Calculated properties

| compound | symmetry | case | functional | remark | result |
|---|---|---|---|---|---|
| amorphous InGaZnO₄ (a-InGaZnO₄) | - | O atom (bonded to 2 Ga and 1 Zn; 2.85 Å from the defect) at interstitial H (charge -1; as H on metal; nearest metals Ga at 1.9 Å, In at 1.9 Å, Ga at 3.2 Å, Ga at 3.2 Å and Ga at 3.4 Å) | HSE06 on r²SCAN geometries | such values missed their lab check; a learned potential made the glass; usually not the lowest form at this charge; includes a lasting rearrangement of the glass | ¹⁷O QCC (C_Q) 4.60 MHz |
| disordered RuO₂ adlayer on Ru(0001) with surface OH coverage of 3.8 per nm² (model of native RuOx on Ru) | - | reaction [C2H3O2]* + HfCl4 → Cl* + [C2H3O2]HfCl3* at a full inhibitor layer of acetic acid (bound by AcOH + OH* → C2H3O2* + H2O; 3.8 per nm²), A = 1.57 nm² per cell | r²SCAN+rVV10 | not checked against measurements; from a constrained structure, not a true saddle; one patch of a glass that a learned potential made | saddle-point energy relative to the isolated reactants -0.29 eV; ΔE‡ (from the adsorbed state) 1.82 eV |
| clean Mo(110) | - | reaction Mo(CO)6 → Mo(CO)5* + CO* at a full inhibitor layer of C6H6 (bound by C6H6 → C6H5* + ½ H2; 2.6 per nm²), A = 1.54 nm² per cell | rev-vdW-DF2//r²SCAN+rVV10 | not checked against measurements; the inhibitors move aside, over an unknown barrier | reaction energy from the separated reactants to the adsorbed products -1.41 eV |
| clean W(110) | - | reaction HfCl4 → HfCl3* + Cl* at a full inhibitor layer of butanethiol (bound by BuSH → C4H9* + S* + ½ H2; 2.7 per nm²), A = 1.48 nm² per cell | r²SCAN+rVV10 | not checked against measurements; the inhibitors move aside, over an unknown barrier | reaction energy from the separated reactants to the adsorbed products -0.78 eV |
| SrTiO₃–LaAlO₃ perovskite superlattice with (110) orientation | - | 3 and 1 cation planes in turn, stress-free, space group Pmma | r²SCAN+rVV10 | not checked against measurements | effective co-ordination number of lanthanum 11.3; maximum displacement d_max of La from its ideal site 0.03 Å; average bond length at the Ti sites 1.945 Å; minimum first-shell bond length R_min of Ti 1.943 Å; effective co-ordination number of titanium 6; maximum displacement d_max of Ti from its ideal site 0.03 Å |
| O adatom on clean Cu(111) | - | coverage of 1.14 × 10¹⁴ cm⁻² | r²SCAN+rVV10 | this method missed its lab check | adsorption energy E_ads (negative = exothermic) -4.73 eV; E(adsorbate/surface) − E(surface) − ½E(O₂) -1.90 eV |
| non-crystalline HfF₄ | - | reaction HfI3* + F* → Hf vacancy + HfFI3(g) at a top Hf atom (originally bonded to 6 F), surface area of 1.39 nm² per cell | r²SCAN+rVV10 | not checked against measurements; a state may be metastable; one site of one small amorphous model | desorption energy of the volatile etch product 2.58 eV |
| gaseous BrF3 | - | name: bromine trifluoride | ωB97M-V//ωB97X-D3(BJ) | - | Br(4p) character of the attached electron's orbital at the anion's equilibrium geometry 65 %; F(2p) character of the attached electron's orbital at the anion's equilibrium geometry 32 %; r.m.s. radius of the attached electron's orbital in the geometry-optimised anion 1.6 Å |
| CH₃C adsorbed on Al/Sc-terminated Al₃Sc(111) | - | in-plane cell area 1.16 nm² | rev-vdW-DF2 | the surface itself rearranges; at best metastable in rev-vdW-DF2 | electron work function at a surface coverage of 10.3 nm⁻² 3.36 eV |
| SrPd₂Ge₂ | I4/mmm, #139 | r²SCAN geometry | PBEsol + Boltzmann transport with a constant mean free path | the same calculation in r2SCAN missed its lab check | 295 K ordinary Hall coeff. (low field, B along a, − for electrons, + for holes) 0.180 ×10⁻¹⁰ m³/C; ordinary Hall resistivity per unit field ρH/B at 295 K for weak B along c (negative for electron-like conduction) 0.846 ×10⁻¹⁰ m³/C; direction-averaged ordinary low-field Hall coefficient RH at 295 K (negative for electrons) 0.402 ×10⁻¹⁰ m³/C |
| Al-substituted polar orthorhombic ZrO₂ with Al on 6.25% of cation sites and 1.56% of the O sites vacant to compensate it | - | film orientation (111), biaxial strain 0%, one Zr₃₀Al₂O₆₃ SQS, switching path: uniform, polar ↔ spacer layer swap | HSE06 on r²SCAN+rVV10 geometries | - | calculated VBM–CBM gap (at the transition state) 5.16 eV |
| unimolecular decomposition of MoHCl₄(g) to MoCl₄(g) and H(g) | - | - | B2GP-PLYP-D3(BJ)//ωB97X-D3(BJ) | not checked against measurements | D_0 1.29 eV |
| gaseous As(SiH3) | - | name: (silyl)arsenic | ωB97M-V//ωB97X-D3(BJ) | - | As(4p) character of the attached electron's orbital at the anion's equilibrium geometry 89 %; H(1s) character of the attached electron's orbital at the anion's equilibrium geometry 6 %; r.m.s. radius of the attached electron's orbital in the geometry-optimised anion 1.8 Å |
| methylated amorphous SiO2 (a model of SiOCH), with 2.8 Si-CH3 and 1.4 OH per nm² | - | methoxytrimethylsilane adsorbed, 1.45 nm² cell | transition-state theory on rev-vdW-DF2//r²SCAN+rVV10 | not checked against measurements; one patch of a glass that a learned potential made; the slab may have a lower form | Arrhenius desorption activation energy of the intact molecule at 250 °C 0.74 eV; log10 of the first-order rate constant for molecular desorption in s⁻¹ at 150 °C 9.3; log10 of the first-order rate constant for molecular desorption in s⁻¹ at 250 °C 11.0; log10 of the first-order rate constant for molecular desorption in s⁻¹ at 350 °C 12.2; log10 of the first-order rate constant for molecular desorption in s⁻¹ at 450 °C 13.0 |
| Si-terminated (112) slab of tetragonal MoSi₂ with Mo substituted at one Si site 2.5 Å below the surface | - | - | r²SCAN+rVV10 on rescaled rev-vdW-DF2 geometries | the same calculation in rev-vdW-DF2 missed its lab check on pure metals | E_sub (Mo replacing Si, solid Mo and Si as references) 2.08 eV; E_seg (vs. equivalent site 4.4 Å deep, negative when this site is preferred) -0.38 eV |
| rutile SnO₂ | - | vacancy–F complex (V_{O}–F_{O}), most stable configuration on the diffusion path | DFT-HSE06 | the pair may not be bound; a rival form or path lies close; not checked against measurements | lowest eigenvalue of the elastic dipole tensor in charge state +3, with the Fermi level at the VBM (positive for lattice expansion) -13.1 eV; P2 (principal elastic dipole components ordered P1 ≤ P2 ≤ P3, positive = expansive), q = +3, EF = E_VBM 9.6 eV; largest principal elastic dipole component, q = +3, Fermi level referenced to and set at the VBM (positive sign for lattice dilation) 17.0 eV |